| Crystal | Symmetry | Theory | Result |
|---|---|---|---|
| ordered AsSeBr0.75Cl0.25 | Cm | PET-MAD-S 1.6+D3(BJ) (machine-learned potential) | Hill shear modulus 16.94 GPa; E_Hill 41.79 GPa; ν_H 0.234 |
| SrAg2SeTe | P3m1 | PET-OMAD-S (machine-learned potential) | Hill shear modulus 9.63 GPa; E_Hill 27.08 GPa; c11 76.04 GPa; c12 38.27 GPa; c13 34.31 GPa; c33 69.47 GPa |
| HfRhCo4 | F-43m | MACE-MPA-0 (machine-learned potential) | Hill shear modulus 80.57 GPa; E_Hill 212.4 GPa; c11 298.3 GPa; c12 142.7 GPa; c44 82.47 GPa; ν_H 0.318 |
| CaMg5Se6 | Cm | DFT (PBEsol) | Hill shear modulus 11.62 GPa; E_Hill 32.07 GPa; highest phonon frequency at q = 0 for the cell used in the calculation 292.1 1/cm; mixing energy relative to MgSe and CaSe in the F-43m structure 12.97 meV per atom; ν_H 0.380; polycrystalline longitudinal sound velocity 4.332 km s⁻¹ |